Computed values

Within LDA+U, a sheet of InCrS₃ (indium chromium sulfide) (Cmc2₁, No. 36) (2 layers thick) is found to have a magnetic moment per atom of 0.60 μ_B/atom. Within r2SCAN+rVV10, a Fe_{Ni} center in MnNiN₂ (manganese nickel nitride) (I4̄2d, No. 122) (site fraction 1/8) is found to have a near-Fermi-level density of states (DOS, window half-width ≈ 0.4 eV) of 0.659 states/eV per atom. Within vdW-DF2, AlNbO₄ (aluminum niobium oxide) (I4₁md, No. 109) is found to have a calculated E_gap of 2.28 eV. An O_{N} center in NaTaN₂ (sodium tantalum nitride) (I4̄2d, No. 122) (site fraction 1/16) was studied in DFT-r2SCAN, where its ΔE_sub equals -1.33 eV. Within DFT-HSE06, a (001)-oriented intermetallic ScIrGa surface (Pnma, No. 62) (15.0-Å-thick slab) (remark: doubtful: it includes the strain energy of another functional's geometry) is found to have a surface energy of 1.95 J m⁻². Within DFT-HSE06, intermetallic AgZnGa (I4mm, No. 107) (remark: doubtful: it includes the strain energy of another functional's geometry) is found to have a formation energy from the elements of 0.00 eV atom⁻¹. Within RS-DDH, a Se_{O} center (next to 1 Mg and 3 Sn) in Mg₃Sn₂ZnO₆ (magnesium tin zinc oxide) (Pm, No. 6) (site fraction 1/24) is found to have a calculated largest energy gap near the Fermi level of 2.333 eV and a calculated electronic gap between occupied and empty levels of 2.333 eV. Within DFT-r2SCAN, NiPt₃Si₄Ge₄ (P4/mmm, No. 123) is found to have a cell length a of 4.100 Å, a lattice constant c of 11.66 Å, a mass per unit volume of 8.866 g/cm³, an average distance from each atom to its closest neighbor of 2.487 Å, an average distance d_avg from Ni to the 8 nearest atoms of 2.400 Å and an average distance d_avg from Pt to the 8 nearest atoms of 2.559 Å.